amorphous InGaZnO4, O atom (neighbours Ga at 1.85 Å (which has 4 O), Zn at 1.97 Å (5 O), In at 2.12 Å (5 O)), defect-free, quenched sample 3
functional: HSE06 ΔSCF on r2SCAN geometries
remark: not checked against measurements; a learned potential made the glass
ΔBE(O 1s) relative to the O mean in the defect-free film: -0.04 eV

hafnium monosilicide(101) surface [Pnma], outer planes as cut: Hf/Hf/HfSi/Si at depths of 0.0/0.4/1.5/1.9 Å, axes: 6.9 × 3.8 × 5.2 Å
functional: RPBE//rev-vdW-DF2
remark: not checked against measurements
work function Φ: 3.59 eV

gaseous WHF5, name: pentafluorohydridotungsten
functional: ωB97M-V//ωB97X-D3(BJ)
W 5d component of the MO hosting the attached electron after geometry relaxation of the anion: 71 %
F 2p component of the MO hosting the attached electron after geometry relaxation of the anion: 23 %
excess-electron orbital weight outside the occupied free-atom shells (relaxed anion): 5 %
excess-electron orbital RMS radius (optimised anion): 1.3 Å

Sc₂O₃ glass, reaction Sc-O + H2O → Sc-OH + H-O of one molecule with one Sc-O bond, at one 2.11 Å bond picked for a low transition state and for a low product, with the attacked Sc bonded to 6 O, and the leaving O to 4 Sc at angles of 101°, 104° and 113° to the bond
functional: r2SCAN+rVV10
remark: a learned potential made the glass; other bonds change too; the attacked bond doesn't fully break
ZPE correction to ΔE_rxn (relative to the separated gas molecule and glass): 0.08 eV

Ta₂Te₃ [C2/m], r2SCAN structure, axes b < c < a
functional: LAK + Boltzmann transport with a constant mean free path
remark: the same calculation in r2SCAN missed its lab check; without dispersion, so weakly bound layers or chains may lie too far apart; so anisotropic that a polycrystal's value can lie far from the mean
direction-averaged initial slope dρ_H/dB of the ordinary Hall resistivity at 295 K (negative if electron-like): -12.8 ×10⁻¹⁰ m³/C

gaseous Co(Me-amd)2, Me-amd: N,N'-dimethylacetamidinate
functional: PBE0-D3(BJ)
remark: a ground state's spin is unsure
minimum centre–ligand Co–N bond length: 2.016 Å
longest Co-N bond length from the central atom to a ligand: 2.02 Å
q_IAO(Co) of the central atom: 1.20 e
q(Co) from Bader analysis, central atom: 1.23 e

coherent epitaxial Co film on Au(110)
functional: r2SCAN+rVV10
remark: this method missed its lab check on wetting; includes a change of the substrate itself; a form with a torn or sheared substrate is lower
cohesive energy per atom of the first monolayer on the substrate, including film–substrate bonding, vs. free atoms (positive = bound): 4.16 eV
energy per film atom to move the first monolayer from on top of the substrate to just below its top layer: -0.10 eV

the reaction cyclo[CCCH2CH2CHCHCH2CH2]* → cyclo[CCCH2CH2CHCHCH2CH]* + H* on Ru(0001)
functional: harmonic transition-state theory on r2SCAN+rVV10//rev-vdW-DF2
remark: the same calculation in rev-vdW-DF2 missed its lab check on barriers
log10 of the forward rate constant in s⁻¹ at 200 °C: 11.1
log10 of the forward rate constant in s⁻¹ at 300 °C: 11.4
log10 of the forward rate constant in s⁻¹ at 400 °C: 11.7
log10 of the reverse rate constant in s⁻¹ at 300 °C, per site at unit coverages: 7.2

reconstructed, initially clean β-Ga₂O₃(010) surface with 14.6 adsorbed H atoms per nm², removal of one surface atom as H2O(g), 1.37 nm² cell
functional: rev-vdW-DF2//r2SCAN+rVV10
remark: not checked against measurements; a rebuilt layer, which a real surface needn't reach; an upper bound
energy of removal at the most favourable site found, using surface ligands where any are needed: 0.56 eV

Al₂SrH₂ [P3̄m1], r2SCAN structure
functional: DFT-PBEsol
mean Fermi velocity vF: 5.84 ×10⁵ m/s

alpha-Ta₃Ge, r2SCAN structure
functional: r2SCAN + Boltzmann transport with a constant mean free path
remark: this method missed its lab check
low-field ordinary Hall constant at 295 K for a field applied along the a direction (positive if hole-like): 12.1 ×10⁻¹⁰ m³/C
low-field ordinary Hall coeff. (295 K, B ∥ c, n-type negative): 2.09 ×10⁻¹⁰ m³/C
direction-averaged initial slope dρ_H/dB of the ordinary Hall resistivity at 295 K (negative if electron-like): 8.73 ×10⁻¹⁰ m³/C

SiHCl adsorbed on Mo(321)
functional: RPBE//rev-vdW-DF2
remark: the same calculation in rev-vdW-DF2 missed its lab check
formation energy E_f with respect to gaseous SiH₄, HCl and H₂: -2.45 eV